[a collision-limit estimate on CCSD(T)//PBE0-D3(BJ)] gas-phase reaction ZrCl4(thf) → ZrCl4 + THF, thf: tetrahydrofuran (remark: not checked against measurements): log10 of an upper bound on the high-pressure rate constant in s⁻¹ (200 °C) = 7.7, log10 of an upper bound on the high-pressure rate constant in s⁻¹ (300 °C) = 9.5, log10 of an upper bound on the high-pressure rate constant in s⁻¹ (400 °C) = 10.7
[a collision-limit estimate on ωB97M(2)//PBE0-D3(BJ)] gas-phase reaction WCl5(NEtMe) → WCl5 + NEtMe (remark: not checked against measurements; spin-orbit coupling is treated only roughly): log10 of an upper bound on the high-pressure rate constant in s⁻¹ (200 °C) = -4.8, log10 of an upper bound on the high-pressure rate constant in s⁻¹ (300 °C) = -0.5, log10 of an upper bound on the high-pressure rate constant in s⁻¹ (400 °C) = 2.5
[a collision-limit estimate on CCSD(T)//PBE0-D3(BJ)] gas-phase reaction SnCl2(OiPr)2 → SnCl(OiPr)2 + Cl (remark: not checked against measurements): log10 of an upper bound on the high-pressure rate constant in s⁻¹ (200 °C) = -21.9, log10 of an upper bound on the high-pressure rate constant in s⁻¹ (300 °C) = -15.0, log10 of an upper bound on the high-pressure rate constant in s⁻¹ (400 °C) = -10.1
[a collision-limit estimate on CCSD(T)//PBE0-D3(BJ)] gas-phase reaction SbMe2Cl → SbMe2 + Cl (remark: not checked against measurements): log10 of an upper bound on the high-pressure rate constant in s⁻¹ (200 °C) = -20.9, log10 of an upper bound on the high-pressure rate constant in s⁻¹ (300 °C) = -14.4, log10 of an upper bound on the high-pressure rate constant in s⁻¹ (400 °C) = -9.8
[a collision-limit estimate on ωB97M-V//PBE0-D3(BJ)] gas-phase reaction In(C5Me5) → In + C5Me5 (remark: not checked against measurements; spin-orbit coupling is treated only roughly): log10 of an upper bound on the high-pressure rate constant in s⁻¹ (200 °C) = -12.1, log10 of an upper bound on the high-pressure rate constant in s⁻¹ (300 °C) = -6.9, log10 of an upper bound on the high-pressure rate constant in s⁻¹ (400 °C) = -3.3
[a collision-limit estimate on ωB97M(2)//PBE0-D3(BJ)] gas-phase reaction Pb(NH2)2 → Pb(NH2) + NH2 (remark: not checked against measurements): log10 of an upper bound on the high-pressure rate constant in s⁻¹ (200 °C) = -11.2, log10 of an upper bound on the high-pressure rate constant in s⁻¹ (300 °C) = -6.3, log10 of an upper bound on the high-pressure rate constant in s⁻¹ (400 °C) = -2.8
[a collision-limit estimate on ωB97M-V//PBE0-D3(BJ)] gas-phase reaction BH2I → BHI + H (remark: not checked against measurements): log10 of an upper bound on the high-pressure rate constant in s⁻¹ (200 °C) = -31.5, log10 of an upper bound on the high-pressure rate constant in s⁻¹ (300 °C) = -23.1, log10 of an upper bound on the high-pressure rate constant in s⁻¹ (400 °C) = -17.1
[a collision-limit estimate on ωB97M-V//PBE0-D3(BJ)] gas-phase reaction Ru(C4H6)(CO)3 → Ru(C4H6)(CO)2 + CO, C4H6: butadiene (remark: not checked against measurements): log10 of an upper bound on the high-pressure rate constant in s⁻¹ (200 °C) = 0.9, log10 of an upper bound on the high-pressure rate constant in s⁻¹ (300 °C) = 3.9, log10 of an upper bound on the high-pressure rate constant in s⁻¹ (400 °C) = 6.1
[a collision-limit estimate on ωB97M-V//PBE0-D3(BJ)] gas-phase reaction TaPhF4 → TaF4 + Ph (remark: not checked against measurements): log10 of an upper bound on the high-pressure rate constant in s⁻¹ (200 °C) = -17.2, log10 of an upper bound on the high-pressure rate constant in s⁻¹ (300 °C) = -10.7, log10 of an upper bound on the high-pressure rate constant in s⁻¹ (400 °C) = -6.2
[a collision-limit estimate on ωB97M-V//PBE0-D3(BJ)] gas-phase reaction Sb(NiPr2)3 → Sb(NiPr2)2 + NiPr2 (remark: not checked against measurements): log10 of an upper bound on the high-pressure rate constant in s⁻¹ (200 °C) = -0.6, log10 of an upper bound on the high-pressure rate constant in s⁻¹ (300 °C) = 3.3, log10 of an upper bound on the high-pressure rate constant in s⁻¹ (400 °C) = 5.9
[a collision-limit estimate on ωB97M(2)//PBE0-D3(BJ)] gas-phase reaction SiF3(OEt) → SiF2(OEt) + F (remark: not checked against measurements): log10 of an upper bound on the high-pressure rate constant in s⁻¹ (200 °C) = -56.9, log10 of an upper bound on the high-pressure rate constant in s⁻¹ (300 °C) = -43.8, log10 of an upper bound on the high-pressure rate constant in s⁻¹ (400 °C) = -34.6
[a collision-limit estimate on ωB97M-V//PBE0-D3(BJ)] gas-phase reaction TiCp2Cl2 → TiCp2Cl + Cl (remark: not checked against measurements; unsure, as CCSD(T) disagrees): log10 of an upper bound on the high-pressure rate constant in s⁻¹ (200 °C) = -14.1, log10 of an upper bound on the high-pressure rate constant in s⁻¹ (300 °C) = -8.6, log10 of an upper bound on the high-pressure rate constant in s⁻¹ (400 °C) = -4.8
[a collision-limit estimate on PBE0-D3(BJ)] gas-phase reaction GeH4 → GeH3 + H (remark: not checked against measurements): log10 of an upper bound on the high-pressure rate constant in s⁻¹ (200 °C) = -20.4, log10 of an upper bound on the high-pressure rate constant in s⁻¹ (300 °C) = -13.8, log10 of an upper bound on the high-pressure rate constant in s⁻¹ (400 °C) = -9.2
[a collision-limit estimate on ωB97M(2)//PBE0-D3(BJ)] gas-phase reaction In(OH)3 → In(OH)2 + OH (remark: not checked against measurements): log10 of an upper bound on the high-pressure rate constant in s⁻¹ (200 °C) = -20.6, log10 of an upper bound on the high-pressure rate constant in s⁻¹ (300 °C) = -13.9, log10 of an upper bound on the high-pressure rate constant in s⁻¹ (400 °C) = -9.2
[a collision-limit estimate on ωB97M(2)//PBE0-D3(BJ)] the gas-phase reaction SCl → S + Cl (remark: not checked against measurements): log10 of an upper bound on the high-pressure rate constant in s⁻¹ (200 °C) = -15.6, log10 of an upper bound on the high-pressure rate constant in s⁻¹ (300 °C) = -10.2, log10 of an upper bound on the high-pressure rate constant in s⁻¹ (400 °C) = -6.5
[a collision-limit estimate on ωB97M-V//PBE0-D3(BJ)] the gas-phase reaction AlBr3(NMe3) → AlBr3 + NMe3 (remark: not checked against measurements): log10 of an upper bound on the high-pressure rate constant in s⁻¹ (200 °C) = -0.6, log10 of an upper bound on the high-pressure rate constant in s⁻¹ (300 °C) = 2.8, log10 of an upper bound on the high-pressure rate constant in s⁻¹ (400 °C) = 5.2
[a collision-limit estimate on r2SCAN-D4//PBE0-D3(BJ)] the gas-phase reaction AsMe2(OSiMe3) → AsMe2 + OSiMe3 (remark: not checked against measurements): log10 of an upper bound on the high-pressure rate constant in s⁻¹ (200 °C) = -18.8, log10 of an upper bound on the high-pressure rate constant in s⁻¹ (300 °C) = -12.2, log10 of an upper bound on the high-pressure rate constant in s⁻¹ (400 °C) = -7.5
[a collision-limit estimate on PBE0-D3(BJ)] gas-phase reaction Hf(CF3)(NMe2)3 → Hf(CF3)(NMe2)2 + NMe2 (remark: not checked against measurements; a species has a lower, rearranged form): log10 of an upper bound on the high-pressure rate constant in s⁻¹ (200 °C) = -23.7, log10 of an upper bound on the high-pressure rate constant in s⁻¹ (300 °C) = -16.0, log10 of an upper bound on the high-pressure rate constant in s⁻¹ (400 °C) = -10.6
[a collision-limit estimate on PBE0-D3(BJ)] gas-phase reaction Se(OiPr)2 → Se(OiPr) + OiPr (remark: not checked against measurements): log10 of an upper bound on the high-pressure rate constant in s⁻¹ (200 °C) = -5.4, log10 of an upper bound on the high-pressure rate constant in s⁻¹ (300 °C) = -0.9, log10 of an upper bound on the high-pressure rate constant in s⁻¹ (400 °C) = 2.3
[a collision-limit estimate on PBE0-D3(BJ)] the gas-phase reaction TeMeBr → TeMe + Br (remark: not checked against measurements; spin-orbit coupling is treated only roughly): log10 of an upper bound on the high-pressure rate constant in s⁻¹ (200 °C) = -8.2, log10 of an upper bound on the high-pressure rate constant in s⁻¹ (300 °C) = -4.1, log10 of an upper bound on the high-pressure rate constant in s⁻¹ (400 °C) = -1.2
[a collision-limit estimate on CCSD(T)//PBE0-D3(BJ)] gas-phase reaction MgCpMe → MgCp + Me (remark: not checked against measurements): log10 of an upper bound on the high-pressure rate constant in s⁻¹ (200 °C) = -12.1, log10 of an upper bound on the high-pressure rate constant in s⁻¹ (300 °C) = -6.9, log10 of an upper bound on the high-pressure rate constant in s⁻¹ (400 °C) = -3.2
[a collision-limit estimate on ωB97M-V//PBE0-D3(BJ)] gas-phase reaction Hf(OMe)4(thf) → Hf(OMe)4 + THF, thf: tetrahydrofuran (remark: not checked against measurements): log10 of an upper bound on the high-pressure rate constant in s⁻¹ (200 °C) = 12.2
[a collision-limit estimate on ωB97M-V//PBE0-D3(BJ)] gas-phase reaction SnMe2(NMe2)2 → SnMe(NMe2)2 + Me (remark: not checked against measurements): log10 of an upper bound on the high-pressure rate constant in s⁻¹ (200 °C) = -12.0, log10 of an upper bound on the high-pressure rate constant in s⁻¹ (300 °C) = -6.7, log10 of an upper bound on the high-pressure rate constant in s⁻¹ (400 °C) = -2.9
[a collision-limit estimate on r2SCAN-D4//PBE0-D3(BJ)] gas-phase reaction IrCl(CO)2 → IrCl(CO) + CO (remark: not checked against measurements; spin-orbit coupling is treated only roughly): log10 of an upper bound on the high-pressure rate constant in s⁻¹ (200 °C) = -14.0, log10 of an upper bound on the high-pressure rate constant in s⁻¹ (300 °C) = -8.5, log10 of an upper bound on the high-pressure rate constant in s⁻¹ (400 °C) = -4.6
[a collision-limit estimate on ωB97M(2)//PBE0-D3(BJ)] the gas-phase reaction Zr(OiPr)4 → Zr(OiPr)3 + OiPr (remark: not checked against measurements): log10 of an upper bound on the high-pressure rate constant in s⁻¹ (200 °C) = -32.7, log10 of an upper bound on the high-pressure rate constant in s⁻¹ (300 °C) = -23.4, log10 of an upper bound on the high-pressure rate constant in s⁻¹ (400 °C) = -16.8
[a collision-limit estimate on ωB97M(2)//PBE0-D3(BJ)] gas-phase reaction RhCp(CO)(py) → RhCp(CO) + pyridine, py: pyridine (remark: not checked against measurements; a ground state's spin is unsure): log10 of an upper bound on the high-pressure rate constant in s⁻¹ (200 °C) = 0.8, log10 of an upper bound on the high-pressure rate constant in s⁻¹ (300 °C) = 3.9, log10 of an upper bound on the high-pressure rate constant in s⁻¹ (400 °C) = 6.1
[a collision-limit estimate on PBE0-D3(BJ)] the gas-phase reaction LaCp2(CF3) → LaCp2 + CF3 (remark: not checked against measurements): log10 of an upper bound on the high-pressure rate constant in s⁻¹ (200 °C) = -16.6, log10 of an upper bound on the high-pressure rate constant in s⁻¹ (300 °C) = -10.5, log10 of an upper bound on the high-pressure rate constant in s⁻¹ (400 °C) = -6.3
[a collision-limit estimate on ωB97M(2)//PBE0-D3(BJ)] the gas-phase reaction MgBr → Mg + Br (remark: not checked against measurements): log10 of an upper bound on the high-pressure rate constant in s⁻¹ (200 °C) = -14.1, log10 of an upper bound on the high-pressure rate constant in s⁻¹ (300 °C) = -9.2, log10 of an upper bound on the high-pressure rate constant in s⁻¹ (400 °C) = -5.8
[a collision-limit estimate on ωB97M(2)//PBE0-D3(BJ)] the gas-phase reaction Pt(CO)3(CNMe) → Pt(CO)2(CNMe) + CO, CNMe: methyl isocyanide (remark: not checked against measurements; at the collision or kT/h limit): log10 of an upper bound on the high-pressure rate constant in s⁻¹ (300 °C) = 13.1, log10 of an upper bound on the high-pressure rate constant in s⁻¹ (400 °C) = 13.1
[a collision-limit estimate on CCSD(T)//PBE0-D3(BJ)] gas-phase reaction SiF2Cl2 → SiFCl2 + F (remark: not checked against measurements): log10 of an upper bound on the high-pressure rate constant in s⁻¹ (200 °C) = -55.0, log10 of an upper bound on the high-pressure rate constant in s⁻¹ (300 °C) = -42.3, log10 of an upper bound on the high-pressure rate constant in s⁻¹ (400 °C) = -33.4
[a collision-limit estimate on r2SCAN-D4//PBE0-D3(BJ)] the gas-phase reaction Zn(nPr)2 → Zn(nPr) + nPr (remark: not checked against measurements): log10 of an upper bound on the high-pressure rate constant in s⁻¹ (200 °C) = -8.0, log10 of an upper bound on the high-pressure rate constant in s⁻¹ (300 °C) = -3.0, log10 of an upper bound on the high-pressure rate constant in s⁻¹ (400 °C) = 0.5
[a collision-limit estimate on CCSD(T)//PBE0-D3(BJ)] the gas-phase reaction Sn(CH2SiMe3)Cl3 → SnCl3 + CH2SiMe3 (remark: not checked against measurements): log10 of an upper bound on the high-pressure rate constant in s⁻¹ (200 °C) = -12.8, log10 of an upper bound on the high-pressure rate constant in s⁻¹ (300 °C) = -7.0, log10 of an upper bound on the high-pressure rate constant in s⁻¹ (400 °C) = -2.9